DFT results

reaction Ti(CH3CH(CH2)CH3)Cl3* + H* → TiCl3* + CH3CH(CH3)CH3* on Al-terminated γ-TiAl(110) / rev-vdW-DF2 (remark: a much lower path may exist) / d(Ti–C) at the transition state for the bond being cleaved 2.27 Å / length of the forming C-H bond in the transition state 1.65 Å / magnitude of the imaginary frequency at the transition state in the rigid-slab approximation 647 cm^-1 / total net Bader charge of the adsorbed species in the TS geometry -1.68 e / ZPE correction to Ea,fwd -0.04 eV
Ti(C₂H₅)(CH₃)Cl₂(a) + H(a) → Ti(CH₃)Cl₂(a) + C₂H₆(a) on Al₃Ti(110) (Al-terminated) / rev-vdW-DF2 / d(Ti–C) at the transition state for the bond being cleaved 2.35 Å / length of the forming C-H bond in the transition state 1.58 Å / magnitude of the imaginary frequency at the transition state in the rigid-slab approximation 680 cm^-1 / total net Bader charge of the adsorbed species in the TS geometry -1.67 e / ZPE correction to Ea,fwd -0.01 eV